{"formula": "gas-phase reaction of SiF2(CH3)(N(CH3)2) with HF giving SiF3N(CH3)2 and CH4", "xc": "transition-state theory with Eckart tunneling on CCSD(T)//ωB97X-D3(BJ)", "remark": "the same calculation in ωB97M-V missed its lab check on rates", "log10 of the rate constant in cm³ molecule⁻¹ s⁻¹ (100 °C, high-pressure limit)": -33.9, "log10 of the rate constant in cm³ molecule⁻¹ s⁻¹ (200 °C, high-pressure limit)": -29.7, "log10 of the rate constant in cm³ molecule⁻¹ s⁻¹ (300 °C, high-pressure limit)": -27.0, "log10 of the rate constant in cm³ molecule⁻¹ s⁻¹ (400 °C, high-pressure limit)": -25.0}
{"formula": "gas-phase addition reaction Rh[MeC(NMe)2](CO) + H2S → RhH[MeC(NMe)2](SH)(CO)", "case": "Me-amd: N,N'-dimethylacetamidinate", "xc": "transition-state theory with Eckart tunneling on ωB97M-V//ωB97X-D3(BJ)", "remark": "this method missed its lab check on rates; in ωB97M-V at 300 °C it's limited by collisions, so only an upper bound; overstated, as the saddle lies below the reactants; may be far slower at low pressure", "log10 of the rate constant in cm³ molecule⁻¹ s⁻¹ (100 °C, high-pressure limit)": -9.4, "log10 of the rate constant in cm³ molecule⁻¹ s⁻¹ (200 °C, high-pressure limit)": -9.3, "log10 of the rate constant in cm³ molecule⁻¹ s⁻¹ (300 °C, high-pressure limit)": -9.3, "log10 of the rate constant in cm³ molecule⁻¹ s⁻¹ (400 °C, high-pressure limit)": -9.3}
{"formula": "protolytic elimination of HBr from TaBr3F2 + HF to form TaBr2F3 in the gas phase", "xc": "transition-state theory with Eckart tunneling on r2SCAN-D4//ωB97X-D3(BJ)", "remark": "the same calculation in ωB97M-V missed its lab check on rates", "log10 of the rate constant in cm³ molecule⁻¹ s⁻¹ (100 °C, high-pressure limit)": -10.6, "log10 of the rate constant in cm³ molecule⁻¹ s⁻¹ (200 °C, high-pressure limit)": -11.1, "log10 of the rate constant in cm³ molecule⁻¹ s⁻¹ (300 °C, high-pressure limit)": -11.3, "log10 of the rate constant in cm³ molecule⁻¹ s⁻¹ (400 °C, high-pressure limit)": -11.5}
{"formula": "the gas-phase silylation SnCl2 + SiH2Cl2 → Sn(SiHCl2)Cl + HCl", "xc": "transition-state theory with Eckart tunneling on PBE0-D3(BJ)//ωB97X-D3(BJ)", "remark": "not checked against measurements", "log10 of the rate constant in cm³ molecule⁻¹ s⁻¹ (100 °C, high-pressure limit)": -30.5, "log10 of the rate constant in cm³ molecule⁻¹ s⁻¹ (200 °C, high-pressure limit)": -27.1, "log10 of the rate constant in cm³ molecule⁻¹ s⁻¹ (300 °C, high-pressure limit)": -24.9, "log10 of the rate constant in cm³ molecule⁻¹ s⁻¹ (400 °C, high-pressure limit)": -23.3}
{"formula": "exchange reaction BBr2CH3(g) + Al(CH3)3(g) → BBr(CH3)2(g) + Al(CH3)2Br(g)", "xc": "transition-state theory with Eckart tunneling on PBE0-D3(BJ)//ωB97X-D3(BJ)", "remark": "not checked against measurements; overstated, as the saddle lies below the reactants", "log10 of the rate constant in cm³ molecule⁻¹ s⁻¹ (100 °C, high-pressure limit)": -14.2, "log10 of the rate constant in cm³ molecule⁻¹ s⁻¹ (200 °C, high-pressure limit)": -14.4, "log10 of the rate constant in cm³ molecule⁻¹ s⁻¹ (300 °C, high-pressure limit)": -14.4, "log10 of the rate constant in cm³ molecule⁻¹ s⁻¹ (400 °C, high-pressure limit)": -14.4}
{"formula": "vapor-phase conversion of PtCl2(CO)2 and GeH3 into PtCl(CO)2 and GeH3Cl by an abstraction mechanism", "xc": "transition-state theory with Eckart tunneling on PW6B95-D3(BJ)//ωB97X-D3(BJ)", "remark": "not checked against measurements; overstated, as the saddle lies below the reactants; strong spin-orbit coupling is left out", "log10 of the rate constant in cm³ molecule⁻¹ s⁻¹ (100 °C, high-pressure limit)": -9.6, "log10 of the rate constant in cm³ molecule⁻¹ s⁻¹ (200 °C, high-pressure limit)": -10.0, "log10 of the rate constant in cm³ molecule⁻¹ s⁻¹ (300 °C, high-pressure limit)": -10.5, "log10 of the rate constant in cm³ molecule⁻¹ s⁻¹ (400 °C, high-pressure limit)": -10.9}
{"formula": "gas-phase protolysis Pt(CH3O)(CH3)2Cp + CH3OH → Pt(CH3O)2(CH3)Cp + CH4", "xc": "transition-state theory with Eckart tunneling on PW6B95-D3(BJ)//ωB97X-D3(BJ)", "remark": "the same calculation in ωB97M-V missed its lab check on rates; part of the path wasn't followed, so the barrier may be higher", "log10 of the rate constant in cm³ molecule⁻¹ s⁻¹ (100 °C, high-pressure limit)": -37.5, "log10 of the rate constant in cm³ molecule⁻¹ s⁻¹ (200 °C, high-pressure limit)": -32.7, "log10 of the rate constant in cm³ molecule⁻¹ s⁻¹ (300 °C, high-pressure limit)": -29.5, "log10 of the rate constant in cm³ molecule⁻¹ s⁻¹ (400 °C, high-pressure limit)": -27.3}
{"formula": "the gas-phase silylation Ta(N(CH3)2)5 + SiH2Cl2 → Ta(N(CH3)2)4(SiHCl2) + HN(CH3)2", "xc": "transition-state theory with Eckart tunneling on PW6B95-D3(BJ)//ωB97X-D3(BJ)", "remark": "not checked against measurements", "log10 of the rate constant in cm³ molecule⁻¹ s⁻¹ (100 °C, high-pressure limit)": -26.1, "log10 of the rate constant in cm³ molecule⁻¹ s⁻¹ (200 °C, high-pressure limit)": -24.1, "log10 of the rate constant in cm³ molecule⁻¹ s⁻¹ (300 °C, high-pressure limit)": -22.7, "log10 of the rate constant in cm³ molecule⁻¹ s⁻¹ (400 °C, high-pressure limit)": -21.7}
{"formula": "protolytic elimination of HF from W(OH)3F3 + H2O to form W(OH)4F2 in the gas phase", "xc": "transition-state theory with Eckart tunneling on PBE0-D3(BJ)//ωB97X-D3(BJ)", "remark": "the same calculation in ωB97M-V missed its lab check on rates", "log10 of the rate constant in cm³ molecule⁻¹ s⁻¹ (100 °C, high-pressure limit)": -22.6, "log10 of the rate constant in cm³ molecule⁻¹ s⁻¹ (200 °C, high-pressure limit)": -20.8, "log10 of the rate constant in cm³ molecule⁻¹ s⁻¹ (300 °C, high-pressure limit)": -19.6, "log10 of the rate constant in cm³ molecule⁻¹ s⁻¹ (400 °C, high-pressure limit)": -18.8}
{"formula": "exchange reaction RuCl4(g) + AlI3(g) → RuCl3I(g) + AlClI2(g)", "xc": "transition-state theory with Eckart tunneling on CCSD(T)//ωB97X-D3(BJ)", "remark": "not checked against measurements; in ωB97M-V at 300 °C it's limited by collisions, so only an upper bound; a ground state's spin is unsure; overstated, as the saddle lies below the reactants; its basis overbinds saddles with such heavy atoms, so the barrier is probably too low", "log10 of the rate constant in cm³ molecule⁻¹ s⁻¹ (100 °C, high-pressure limit)": -9.7, "log10 of the rate constant in cm³ molecule⁻¹ s⁻¹ (200 °C, high-pressure limit)": -9.7, "log10 of the rate constant in cm³ molecule⁻¹ s⁻¹ (300 °C, high-pressure limit)": -9.7, "log10 of the rate constant in cm³ molecule⁻¹ s⁻¹ (400 °C, high-pressure limit)": -9.6}
{"formula": "the gas-phase protolysis Ga(C2H5)(NH2)2 + NH3 → Ga(NH2)3 + C2H6", "xc": "transition-state theory with Eckart tunneling on CCSD(T)//ωB97X-D3(BJ)", "remark": "the same calculation in ωB97M-V missed its lab check on rates; its basis overbinds saddles with such heavy atoms, so the barrier is probably too low", "log10 of the rate constant in cm³ molecule⁻¹ s⁻¹ (100 °C, high-pressure limit)": -28.6, "log10 of the rate constant in cm³ molecule⁻¹ s⁻¹ (200 °C, high-pressure limit)": -25.7, "log10 of the rate constant in cm³ molecule⁻¹ s⁻¹ (300 °C, high-pressure limit)": -23.6, "log10 of the rate constant in cm³ molecule⁻¹ s⁻¹ (400 °C, high-pressure limit)": -22.1}
{"formula": "protolytic elimination of HCl from Hf(CH3O)2Cl2 + CH3OH to form Hf(CH3O)3Cl in the gas phase", "xc": "transition-state theory with Eckart tunneling on CCSD(T)//ωB97X-D3(BJ)", "remark": "the same calculation in ωB97M-V missed its lab check on rates; its basis overbinds saddles with such heavy atoms, so the barrier is probably too low", "log10 of the rate constant in cm³ molecule⁻¹ s⁻¹ (100 °C, high-pressure limit)": -16.0, "log10 of the rate constant in cm³ molecule⁻¹ s⁻¹ (200 °C, high-pressure limit)": -15.7, "log10 of the rate constant in cm³ molecule⁻¹ s⁻¹ (300 °C, high-pressure limit)": -15.5, "log10 of the rate constant in cm³ molecule⁻¹ s⁻¹ (400 °C, high-pressure limit)": -15.3}
{"formula": "gas-phase protolysis RhCp(CO)2 + CH3C(O)OH → Rh(CH3C(O)O)(CO)2 + CpH", "xc": "transition-state theory with Eckart tunneling on ωB97M-V//ωB97X-D3(BJ)", "remark": "this method missed its lab check on rates; part of the path wasn't followed, so the barrier may be higher", "log10 of the rate constant in cm³ molecule⁻¹ s⁻¹ (100 °C, high-pressure limit)": -28.3, "log10 of the rate constant in cm³ molecule⁻¹ s⁻¹ (200 °C, high-pressure limit)": -25.7, "log10 of the rate constant in cm³ molecule⁻¹ s⁻¹ (300 °C, high-pressure limit)": -23.9, "log10 of the rate constant in cm³ molecule⁻¹ s⁻¹ (400 °C, high-pressure limit)": -22.6}
{"formula": "gas-phase reaction Hf(CH3O)(MeCp)2(CH3) + B(OH)(OSiH3)2 → Hf(OB(OSiH3)2)(CH3O)(MeCp)2 + CH4", "case": "second reactant: a molecular model of boron's hydroxyl; surface modeled: silica", "xc": "transition-state theory with Eckart tunneling on r2SCAN-D4//ωB97X-D3(BJ)", "remark": "not checked against measurements; another of the model's groups binds in the highest saddle, which may lie too low", "log10 of the rate constant in cm³ molecule⁻¹ s⁻¹ (100 °C, high-pressure limit)": -20.0, "log10 of the rate constant in cm³ molecule⁻¹ s⁻¹ (200 °C, high-pressure limit)": -19.7, "log10 of the rate constant in cm³ molecule⁻¹ s⁻¹ (300 °C, high-pressure limit)": -19.4, "log10 of the rate constant in cm³ molecule⁻¹ s⁻¹ (400 °C, high-pressure limit)": -19.2}
{"formula": "Ni(tmeda)Cl2 + Cl → Ni(CH3N(CH2)CH2CH2N(CH3)CH3)Cl2 + HCl (gas-phase abstraction)", "case": "tmeda: tetramethylethylenediamine", "xc": "transition-state theory with Eckart tunneling on PW6B95-D3(BJ)//ωB97X-D3(BJ)", "remark": "not checked against measurements; spin-contaminated; part of the path wasn't followed, so the barrier may be higher; a lower saddle may exist", "log10 of the rate constant in cm³ molecule⁻¹ s⁻¹ (100 °C, high-pressure limit)": -19.2, "log10 of the rate constant in cm³ molecule⁻¹ s⁻¹ (200 °C, high-pressure limit)": -17.9, "log10 of the rate constant in cm³ molecule⁻¹ s⁻¹ (300 °C, high-pressure limit)": -17.0, "log10 of the rate constant in cm³ molecule⁻¹ s⁻¹ (400 °C, high-pressure limit)": -16.4}
{"formula": "protolytic elimination of HF from Nb(CH3O)F4 + CH3OH to form Nb(CH3O)2F3 in the gas phase", "xc": "transition-state theory with Eckart tunneling on ωB97M-V//ωB97X-D3(BJ)", "remark": "this method missed its lab check on rates; overstated, as the saddle lies below the reactants", "log10 of the rate constant in cm³ molecule⁻¹ s⁻¹ (100 °C, high-pressure limit)": -14.8, "log10 of the rate constant in cm³ molecule⁻¹ s⁻¹ (200 °C, high-pressure limit)": -14.8, "log10 of the rate constant in cm³ molecule⁻¹ s⁻¹ (300 °C, high-pressure limit)": -14.7, "log10 of the rate constant in cm³ molecule⁻¹ s⁻¹ (400 °C, high-pressure limit)": -14.7}
{"formula": "gas-phase reaction Ru(C2H5)Cp(CO)2 + SiH3NHSiH3 → Ru(N(SiH3)2)Cp(CO)2 + C2H6", "case": "second reactant: a molecular model of an imide bridge; surface modeled: silicon nitride", "xc": "transition-state theory with Eckart tunneling on ωB97M-V//ωB97X-D3(BJ)", "remark": "not checked against measurements; one step's saddle wasn't found in DFT", "log10 of the rate constant in cm³ molecule⁻¹ s⁻¹ (100 °C, high-pressure limit)": -42.3, "log10 of the rate constant in cm³ molecule⁻¹ s⁻¹ (200 °C, high-pressure limit)": -36.7, "log10 of the rate constant in cm³ molecule⁻¹ s⁻¹ (300 °C, high-pressure limit)": -33.0, "log10 of the rate constant in cm³ molecule⁻¹ s⁻¹ (400 °C, high-pressure limit)": -30.4}
{"formula": "gas-phase abstraction Rh(cod)Cp + F → Rh(cyclo[CH2CH2CHCHCH2CHCHCH])Cp + HF", "case": "cod: 1,5-cyclooctadiene", "xc": "transition-state theory with Eckart tunneling on PBE0-D3(BJ)//ωB97X-D3(BJ)", "remark": "not checked against measurements; in ωB97M-V at 300 °C it's limited by collisions, so only an upper bound; overstated, as the saddle lies below the reactants", "log10 of the rate constant in cm³ molecule⁻¹ s⁻¹ (100 °C, high-pressure limit)": -9.3, "log10 of the rate constant in cm³ molecule⁻¹ s⁻¹ (200 °C, high-pressure limit)": -9.2, "log10 of the rate constant in cm³ molecule⁻¹ s⁻¹ (300 °C, high-pressure limit)": -9.2, "log10 of the rate constant in cm³ molecule⁻¹ s⁻¹ (400 °C, high-pressure limit)": -9.2}
{"formula": "gas-phase protolysis YCp3 + HCl → YCp2Cl + CpH", "xc": "transition-state theory with Eckart tunneling on ωB97M-V//ωB97X-D3(BJ)", "remark": "this method missed its lab check on rates; overstated, as the saddle lies below the reactants", "log10 of the rate constant in cm³ molecule⁻¹ s⁻¹ (100 °C, high-pressure limit)": -12.7, "log10 of the rate constant in cm³ molecule⁻¹ s⁻¹ (200 °C, high-pressure limit)": -12.7, "log10 of the rate constant in cm³ molecule⁻¹ s⁻¹ (300 °C, high-pressure limit)": -12.6, "log10 of the rate constant in cm³ molecule⁻¹ s⁻¹ (400 °C, high-pressure limit)": -12.6}
{"formula": "gas-phase ligand exchange Pt(acac)2 + SiH(CH3)3 → PtH(acac) + Si(CH3)3(OC(CH3)(CHC(CH3)(O)))", "case": "acac: acetylacetonate", "xc": "transition-state theory with Eckart tunneling on PBE0-D3(BJ)//ωB97X-D3(BJ)", "remark": "not checked against measurements", "log10 of the rate constant in cm³ molecule⁻¹ s⁻¹ (100 °C, high-pressure limit)": -27.9, "log10 of the rate constant in cm³ molecule⁻¹ s⁻¹ (200 °C, high-pressure limit)": -25.0, "log10 of the rate constant in cm³ molecule⁻¹ s⁻¹ (300 °C, high-pressure limit)": -23.1, "log10 of the rate constant in cm³ molecule⁻¹ s⁻¹ (400 °C, high-pressure limit)": -21.7}
{"formula": "gas-phase oxidative addition WCp2 + H2 → WH2Cp2", "xc": "transition-state theory with Eckart tunneling on ωB97M-V//ωB97X-D3(BJ)", "remark": "this method missed its lab check on rates; spin-contaminated; needs a change of spin, so may be far slower; another path, which needs no crossing of spins, may set the rate; may be far slower at low pressure; strong spin-orbit coupling is left out", "log10 of the rate constant in cm³ molecule⁻¹ s⁻¹ (100 °C, singlet path, high-pressure limit)": -17.4, "log10 of the rate constant in cm³ molecule⁻¹ s⁻¹ (200 °C, singlet path, high-pressure limit)": -16.0, "log10 of the rate constant in cm³ molecule⁻¹ s⁻¹ (300 °C, singlet path, high-pressure limit)": -15.0, "log10 of the rate constant in cm³ molecule⁻¹ s⁻¹ (400 °C, singlet path, high-pressure limit)": -14.3}
{"formula": "gas-phase abstraction Mo((CH3)3CN)2Cl2 + CH3 → Mo(CH3C(CH2)(CH3)N)((CH3)3CN)Cl2 + CH4", "xc": "transition-state theory with Eckart tunneling on r2SCAN-D4//ωB97X-D3(BJ)", "remark": "not checked against measurements", "log10 of the rate constant in cm³ molecule⁻¹ s⁻¹ (100 °C, high-pressure limit)": -17.6, "log10 of the rate constant in cm³ molecule⁻¹ s⁻¹ (200 °C, high-pressure limit)": -16.8, "log10 of the rate constant in cm³ molecule⁻¹ s⁻¹ (300 °C, high-pressure limit)": -16.2, "log10 of the rate constant in cm³ molecule⁻¹ s⁻¹ (400 °C, high-pressure limit)": -15.7}
{"formula": "protolytic elimination of HF from InF3 + CH3SH to form In(CH3S)F2 in the gas phase", "xc": "transition-state theory with Eckart tunneling on PBE0-D3(BJ)//ωB97X-D3(BJ)", "remark": "the same calculation in ωB97M-V missed its lab check on rates; in ωB97M-V at 300 °C it's limited by collisions, so only an upper bound; overstated, as the saddle lies below the reactants", "log10 of the rate constant in cm³ molecule⁻¹ s⁻¹ (100 °C, high-pressure limit)": -9.4, "log10 of the rate constant in cm³ molecule⁻¹ s⁻¹ (200 °C, high-pressure limit)": -9.4, "log10 of the rate constant in cm³ molecule⁻¹ s⁻¹ (300 °C, high-pressure limit)": -9.4, "log10 of the rate constant in cm³ molecule⁻¹ s⁻¹ (400 °C, high-pressure limit)": -9.3}
{"formula": "gas-phase oxidative addition CuCp + HCl → CuHCpCl", "xc": "transition-state theory with Eckart tunneling on PBE0-D3(BJ)//ωB97X-D3(BJ)", "remark": "the same calculation in ωB97M-V missed its lab check on rates; needs a change of spin, so may be far slower; may be far slower at low pressure; a path in another spin may be far faster", "log10 of the rate constant in cm³ molecule⁻¹ s⁻¹ (100 °C, triplet path, high-pressure limit)": -28.6, "log10 of the rate constant in cm³ molecule⁻¹ s⁻¹ (200 °C, triplet path, high-pressure limit)": -25.0, "log10 of the rate constant in cm³ molecule⁻¹ s⁻¹ (300 °C, triplet path, high-pressure limit)": -22.6, "log10 of the rate constant in cm³ molecule⁻¹ s⁻¹ (400 °C, triplet path, high-pressure limit)": -20.9}
{"formula": "the gas-phase abstraction Pt(CH3)2(cod) + Br → Pt(cyclo[CH2CH2CHCHCH2CHCHCH])(CH3)2 + HBr", "case": "cod: 1,5-cyclooctadiene", "xc": "transition-state theory with Eckart tunneling on PBE0-D3(BJ)//ωB97X-D3(BJ)", "remark": "not checked against measurements", "log10 of the rate constant in cm³ molecule⁻¹ s⁻¹ (100 °C, high-pressure limit)": -9.6, "log10 of the rate constant in cm³ molecule⁻¹ s⁻¹ (200 °C, high-pressure limit)": -9.8, "log10 of the rate constant in cm³ molecule⁻¹ s⁻¹ (300 °C, high-pressure limit)": -10.0, "log10 of the rate constant in cm³ molecule⁻¹ s⁻¹ (400 °C, high-pressure limit)": -10.1}
{"formula": "the gas-phase oxidative addition RuCl2(CO)2 + HI → RuHCl2I(CO)2", "xc": "transition-state theory with Eckart tunneling on ωB97M-V//ωB97X-D3(BJ)", "remark": "this method missed its lab check on rates; one step's saddle wasn't found in DFT; may be far slower at low pressure", "log10 of the rate constant in cm³ molecule⁻¹ s⁻¹ (100 °C, high-pressure limit)": -20.4, "log10 of the rate constant in cm³ molecule⁻¹ s⁻¹ (200 °C, high-pressure limit)": -18.8, "log10 of the rate constant in cm³ molecule⁻¹ s⁻¹ (300 °C, high-pressure limit)": -17.8, "log10 of the rate constant in cm³ molecule⁻¹ s⁻¹ (400 °C, high-pressure limit)": -17.0}
{"formula": "protolytic elimination of HF from W(NH2)3F3 + NH3 to form W(NH2)4F2 in the gas phase", "xc": "transition-state theory with Eckart tunneling on PBE0-D3(BJ)//ωB97X-D3(BJ)", "remark": "the same calculation in ωB97M-V missed its lab check on rates", "log10 of the rate constant in cm³ molecule⁻¹ s⁻¹ (100 °C, high-pressure limit)": -25.5, "log10 of the rate constant in cm³ molecule⁻¹ s⁻¹ (200 °C, high-pressure limit)": -23.0, "log10 of the rate constant in cm³ molecule⁻¹ s⁻¹ (300 °C, high-pressure limit)": -21.3, "log10 of the rate constant in cm³ molecule⁻¹ s⁻¹ (400 °C, high-pressure limit)": -20.1}
{"formula": "exchange reaction Ta(CH3)3Cl2(g) + GeH4(g) → TaH(CH3)3Cl(g) + GeH3Cl(g)", "xc": "transition-state theory with Eckart tunneling on r2SCAN-D4//ωB97X-D3(BJ)", "remark": "not checked against measurements", "log10 of the rate constant in cm³ molecule⁻¹ s⁻¹ (100 °C, high-pressure limit)": -32.4, "log10 of the rate constant in cm³ molecule⁻¹ s⁻¹ (200 °C, high-pressure limit)": -28.3, "log10 of the rate constant in cm³ molecule⁻¹ s⁻¹ (300 °C, high-pressure limit)": -25.7, "log10 of the rate constant in cm³ molecule⁻¹ s⁻¹ (400 °C, high-pressure limit)": -23.8}
{"formula": "gas-phase protolysis MoH(CH3O)Cp2 + CH3OH → Mo(CH3O)2Cp2 + H2", "xc": "transition-state theory with Eckart tunneling on PW6B95-D3(BJ)//ωB97X-D3(BJ)", "remark": "the same calculation in ωB97M-V missed its lab check on rates", "log10 of the rate constant in cm³ molecule⁻¹ s⁻¹ (100 °C, high-pressure limit)": -42.1, "log10 of the rate constant in cm³ molecule⁻¹ s⁻¹ (200 °C, high-pressure limit)": -36.1, "log10 of the rate constant in cm³ molecule⁻¹ s⁻¹ (300 °C, high-pressure limit)": -32.2, "log10 of the rate constant in cm³ molecule⁻¹ s⁻¹ (400 °C, high-pressure limit)": -29.4}
{"formula": "gas-phase ligand exchange SiH2I2 + SiH2I2 → SiHI3 + SiH3I", "xc": "transition-state theory with Eckart tunneling on PBE0-D3(BJ)//ωB97X-D3(BJ)", "remark": "not checked against measurements", "log10 of the rate constant in cm³ molecule⁻¹ s⁻¹ (100 °C, high-pressure limit)": -35.9, "log10 of the rate constant in cm³ molecule⁻¹ s⁻¹ (200 °C, high-pressure limit)": -31.5, "log10 of the rate constant in cm³ molecule⁻¹ s⁻¹ (300 °C, high-pressure limit)": -28.7, "log10 of the rate constant in cm³ molecule⁻¹ s⁻¹ (400 °C, high-pressure limit)": -26.6}
{"formula": "the gas-phase ligand exchange SiH(N(CH3)2)3 + GeH4 → SiH2(N(CH3)2)2 + GeH3N(CH3)2", "xc": "transition-state theory with Eckart tunneling on PW6B95-D3(BJ)//ωB97X-D3(BJ)", "remark": "not checked against measurements", "log10 of the rate constant in cm³ molecule⁻¹ s⁻¹ (100 °C, high-pressure limit)": -33.1, "log10 of the rate constant in cm³ molecule⁻¹ s⁻¹ (200 °C, high-pressure limit)": -29.1, "log10 of the rate constant in cm³ molecule⁻¹ s⁻¹ (300 °C, high-pressure limit)": -26.5, "log10 of the rate constant in cm³ molecule⁻¹ s⁻¹ (400 °C, high-pressure limit)": -24.7}
{"formula": "exchange reaction HfI4(g) + TiCl4(g) → HfClI3(g) + TiCl3I(g)", "xc": "transition-state theory with Eckart tunneling on ωB97M-V//ωB97X-D3(BJ)", "remark": "not checked against measurements; a lower saddle may exist; overstated, as the saddle lies below the reactants", "log10 of the rate constant in cm³ molecule⁻¹ s⁻¹ (100 °C, high-pressure limit)": -14.2, "log10 of the rate constant in cm³ molecule⁻¹ s⁻¹ (200 °C, high-pressure limit)": -14.4, "log10 of the rate constant in cm³ molecule⁻¹ s⁻¹ (300 °C, high-pressure limit)": -14.5, "log10 of the rate constant in cm³ molecule⁻¹ s⁻¹ (400 °C, high-pressure limit)": -14.6}